Computed values

Calculations on the (11-20) Zr2O surface (P-3m1, #164) (4.9 Å film) with hybrid DFT (HSE06) yield a calculated band gap Eg of 0.00 eV.
With DFT (r2SCAN), we obtain for the (110) surface of MgNbOsGa (F-43m) (15.5 Å film) a WF of 4.22 eV.
Calculations on RuPdAs (F-43m, #216) with hybrid DFT (HSE06) (remark: doubtful: it includes the strain energy of another functional's geometry) yield an enthalpy of formation of -0.35 eV per atom.
Calculations on the point defect Mn(Co) (12-fold site) in GdCo9Si2 (I4_1/amd, #141) (1 in 18) with DFT (PBEsol) yield an electronic DOS in a window of about ±0.4 eV centered on the Fermi energy of 1.162 states/eV per atom, a spin polarization near the Fermi level of -32.96 %, a net spin magnetisation per cell of 33.54 μB and a largest on-site spin moment of 6.859 μB.